Computed values

With PET-OMAD-S (machine-learned potential), we obtain for the (100) surface of Y-Pd-Bi compound YPdBi2 [P4/nmm] (t_film = 6.9 Å) a specific surface energy of 0.78 J m-2.
With DFT-r2SCAN, we obtain for the (11-20) surface of corundum-type In2O3 [R-3c] (8.3 Å film) a specific surface energy of 1.50 J m-2.
Calculations on the (10-10) surface of ZrNiGe [P63mc] (3.5 Å film) with HSEsol (remark: doubtful: it includes the strain energy of another functional's geometry) yield a specific surface energy of 2.44 J m-2.
With DFT-r2SCAN, we obtain for the (0001) surface of Au-Ag compound Au3Ag [P63/mmc] (t_film = 7.2 Å) a specific surface energy of 0.84 J m-2.
With DFT-PBEsol, we obtain for the (010) surface of Y-Pt-Ag compound YPtAg [Cmcm] (t_film = 4.8 Å) a specific surface energy of 1.58 J m-2.
Calculations on the (11-20) surface of Cd2SnS2Se [P3m1] (4.0 Å film) with DFT-r2SCAN yield a specific surface energy of 0.22 J m-2.
Calculations on the (100) surface of Np-Pt-In compound Np2Pt2In [P4/mbm] (t_film = 7.6 Å) with DFT-PBEsol (remark: not the ground state) yield a specific surface energy of 1.64 J m-2.
With SevenNet-0 (machine-learned potential), we obtain for the (100) surface of cesium copper fluoride (CsCuF3) [P4/mbm] (t_film = 9.7 Å) a specific surface energy of 0.16 J m-2.
With DFT-PBEsol, we obtain for the (100) surface of Ru-Co-Cu compound RuCo2Cu [I-4m2] (t_film = 7.0 Å) a specific surface energy of 2.66 J m-2.
Calculations on the (11-20) surface of cobalt nickel silicide (Co2NiSi3) [P-3m1] (t_film = 7.8 Å) with DFT-HSE06 (remark: doubtful: it includes the strain energy of another functional's geometry) yield a specific surface energy of 1.00 J m-2.
Calculations on the (110) surface of Sr-Tl compound SrTl [Pm-3m] (t_film = 17.0 Å) with DFT-r2SCAN yield a specific surface energy of 0.56 J m-2.
Calculations on the (110) surface of Ta-Pd compound TaPd [P4/mmm] (t_film = 9.8 Å) with HISS (remark: doubtful: it includes the strain energy of another functional's geometry) yield a specific surface energy of 2.55 J m-2.
Calculations on the SrHN(110) surface [Cmcm] (t_film = 12.0 Å) with HISS (remark: doubtful: it includes the strain energy of another functional's geometry) yield a specific surface energy of 0.52 J m-2.
Calculations on the (001) surface of UPO4Cl [Cmcm] (3.5 Å film) with DFT-HSE06 (remark: doubtful: it includes the strain energy of another functional's geometry) yield a specific surface energy of 0.63 J m-2.
Calculations on the (100) surface of Ni-Cu compound Ni3Cu [Imm2] (t_film = 6.1 Å) with DFT-PBEsol yield a specific surface energy of 2.53 J m-2.
Calculations on the (100) surface of Pd-Au-Sn compound Pd4Au3Sn [I4/mmm] (t_film = 4.2 Å) with DFT-PBEsol yield a specific surface energy of 1.41 J m-2.
With r2SCAN+D3(BJ)-ATM+SOC, we obtain for the ZnPo(110) surface [F-43m] (t_film = 15.5 Å) (remark: doubtful: it includes the strain energy of another functional's geometry) a specific surface energy of 0.34 J m-2.
Calculations on the ordered In0.5Al0.5S(100) surface [I4/mcm] (t_film = 11.7 Å) with PET-MAD-S 1.6 (machine-learned potential) yield a specific surface energy of 0.15 J m-2.
With DFT-PBEsol, we obtain for the (100) surface of TaNb2Ge2 [P4/mbm] (10.2 Å film) a specific surface energy of 2.31 J m-2.
With DFT (LDA), we obtain for the (100) surface of Ag-Cu-Al compound AgCu2Al2 [P4/mbm] (t_film = 3.6 Å) (remark: doubtful: it includes the strain energy of another functional's geometry) a specific surface energy of 1.54 J m-2.
Calculations on the (001) surface of Nb-V-Ga compound NbV2Ga2 [C2/m] (t_film = 14.5 Å) with DFT-PBEsol yield a specific surface energy of 2.70 J m-2.
Calculations on the (101) surface of Sr-Au-Sn compound Sr3Au2Sn [P4/mmm] (t_film = 3.6 Å) with DFT-HSE06 (remark: doubtful: it includes the strain energy of another functional's geometry) yield a specific surface energy of 0.71 J m-2.
With WC, we obtain for the (001) surface of Pb5SSe4 [I4/m] (12.1 Å film) (remark: doubtful: it includes the strain energy of another functional's geometry) a specific surface energy of 0.31 J m-2.
With PBEsol+U, we obtain for the (100) surface of praseodymium rhodium silicide (PrRh2Si2) [I4/mmm] (t_film = 4.0 Å) (remark: doubtful: it includes the strain energy of another functional's geometry) a specific surface energy of 1.97 J m-2.
With DFT-PBEsol, we obtain for the (100) surface of hafnium nickel zinc nitride (Hf2NiZnN) [P4/nmm] (t_film = 10.2 Å) a specific surface energy of 1.83 J m-2.
With DFT (LDA), we obtain for the (110) surface of Pd2AgGa [P4/mmm] (8.2 Å film) (remark: doubtful: it includes the strain energy of another functional's geometry) a specific surface energy of 1.58 J m-2.
With N12, we obtain for the (010) surface of Ba-Mg-Ag compound Ba6Mg5Ag [Cmmm] (t_film = 9.0 Å) (remark: doubtful: it includes the strain energy of another functional's geometry) a specific surface energy of 0.55 J m-2.
Calculations on the (110) surface of lithium uranium oxide (Li4UO5) [I4/m] (t_film = 18.9 Å) with PET-OMat-S (machine-learned potential) yield a specific surface energy of 0.46 J m-2.
Calculations on the (10-10) surface of indium aluminum arsenide (In2AlAs3) [P-3m1] (t_film = 6.8 Å) with DFT-r2SCAN (remark: doubtful: it includes the strain energy of another functional's geometry) yield a specific surface energy of 0.41 J m-2.
Calculations on the ordered Hf0.5Ti0.5N(100) surface [C2/m] (t_film = 13.9 Å) with DFT (LDA) (remark: doubtful: it includes the strain energy of another functional's geometry) yield a specific surface energy of 3.27 J m-2.
Calculations on the (110) surface of FePt4Pd [P4/mmm] (7.7 Å film) with DFT (LDA) (remark: doubtful: it includes the strain energy of another functional's geometry) yield a specific surface energy of 2.47 J m-2.
Calculations on the (010) surface of Ca3Al2Si2 [Immm] (6.7 Å film) with DFT-PBEsol yield a specific surface energy of 1.01 J m-2.